Calculated properties

Formula & Symmetry & Theory & Result \\
\hline
orthorhombic Zn$_{3}$MnO$_{4}$ & Pmn2$_{1}$ & r²SCAN+U shifted to the HSE06 gap & long-wavelength refractive index 1.98; high-frequency dielectric constant 3.93; refractive index n (λ = 589 nm) 2.07; birefringence in the long-wavelength limit 0.004; Δn(589 nm) 0.109; direct absorption edge (α = 1 μm⁻¹) 1.68 eV \\
hexagonal YHfCu$_{2}$Ga$_{2}$ & P$\bar{6}$m2 & r2SCAN & average net Bader charge per Y atom 1.69 e; average net Bader charge per Hf atom 1.52 e; average net Bader charge per Cu atom -0.83 e; average net Bader charge per Ga atom -0.77 e \\
monoclinic BaPt$_{4}$Ge & C2/m & r2SCAN & imaginary dielectric function ε$_{2}$ (interband only) at 3 eV 13; imaginary dielectric function ε$_{2}$ (interband only) at 5 eV 6.1 \\
rhombohedral Ca$_{4}$PuH$_{10}$ & R$\bar{3}$m & r2SCAN & imaginary dielectric function ε$_{2}$ (interband only) at 3 eV 0.82; imaginary dielectric function ε$_{2}$ (interband only) at 5 eV 4.7 \\
tetragonal LaAgTe$_{2}$ & P$\bar{4}$2$_{1}$m & r²SCAN+rVV10 & centroid of the occupied Te 5s PDOS (E$_{VBM}$ = 0) -10.48 eV; Te 5p electron count per atom (filled states) 4.6; centroid of the occupied Te 5p PDOS (E$_{VBM}$ = 0) -2.04 eV \\
δ-Ti$_{3}$Hg & Pm$\bar{3}$m & r2SCAN & Fermi-level DOS projected onto Ti 3d orbitals (per eV per Ti atom) 0.71; Fermi-level DOS projected onto Hg 5d orbitals (per eV per Hg atom) 0.038 \\
CdC2O4·3H2O & P-1 & r²SCAN+rVV10 & C$_{24}$ -3.6 GPa; C$_{25}$ 6.5 GPa; C$_{26}$ -2.9 GPa; C$_{34}$ -2.1 GPa; C$_{35}$ 7.6 GPa; C$_{36}$ -4.3 GPa \\
Co2Ge2Tm & I4/mmm & r2SCAN & C$_{11}$ 206 GPa; C$_{12}$ 61.0 GPa; C$_{13}$ 75.3 GPa; C$_{33}$ 223 GPa; C$_{44}$ 87.8 GPa; C$_{66}$ 94.4 GPa \\
tetragonal Ti$_{3}$Nb$_{2}$In & P4/mmm & r2SCAN & E$_{f}$ -0.09 eV atom⁻¹ \\
tetragonal Y$_{2}$IrAg & P4/mmm & r2SCAN & DOS at E$_{F}$ 0.59 per eV per atom \\
trigonal NaBaUCl$_{6}$ & P$\bar{3}$1c & r²SCAN+U & in-plane electron effective mass m*$_{ab}$ 12 m_e; electron effective mass m$_{e}$* along the c direction 4.0 m_e \\
orthorhombic FrY$_{2}$CuS$_{4}$ & Cmcm & r2SCAN & shortest Cu–S distance 2.33 Å; shortest Y–S distance 2.70 Å; shortest Fr–S distance 3.38 Å \\